First-principles data

When interstitial Ga near the interface of amorphous SiO2 on amorphous InGaZnO4 (model 2) (host a-SiO2, depth from interface 2: 2.3 Å, bonded neighbors: 5 O at q = +3, 1 O at q = +1) is calculated with HSE (remark: one site in one model; one charge is only metastable; not converged with the cell's size; an unsure charge correction; its depth differs with its charge; this method missed its lab check), the Fermi level above the amorphous SiO2 VBM at which charge states +3 and +1 have equal formation energy is 3.72 eV and the E_C − E_t (+3/+1, a-SiO2) is 3.75 eV.
We ran HSE on O interstitial defect in the vicinity of the orthorhombic Hf0.5Zr0.5O2(100)/a-SiO2 interface (1.6 Å into the orthorhombic Hf0.5Zr0.5O2 from interface 2, bonded to 2 Hf + 1 O + 1 Zr at charge +2, bonded to 1 Hf + 2 Zr at charge -2) (remark: one site in one model; a metastable level; includes a wider rearrangement of the stack; the defect moves or rebonds away from this site; this method missed its lab check) and found that its Fermi level above the amorphous SiO2 VBM at which charge states -1 and -2 have equal formation energy is 1.85 eV and its E_C − E_t (-1/-2, a-SiO2) is 5.62 eV.
We ran HSE on the C interstitial near the SiO2/4H-SiC(11-20) interface (depth 0.7 Å in amorphous SiO2 measured from interface 2, bonds to 1 C and 1 O in the +2 charge state and to 1 O and 2 Si in the -2 state) (remark: one site in one model; a metastable level; includes a wider rearrangement of the stack; this method missed its lab check) and found that its Fermi level above the amorphous SiO2 VBM at which charge states +1 and 0 have equal formation energy is 2.46 eV and its E_C − E_t (+1/0, a-SiO2) is 5.01 eV.
When oxygen vacancy near the a-La2O3/a-SiO2 interface (4.6 Å from interface 2 in a-SiO2, coordinated by 2 Si) is calculated with HSE (remark: one site in one model; a metastable level; this method missed its lab check), the Fermi level above the amorphous SiO2 VBM at which charge states -1 and -2 have equal formation energy is 6.64 eV and the E_C − E_t (-1/-2, a-SiO2) is 0.83 eV.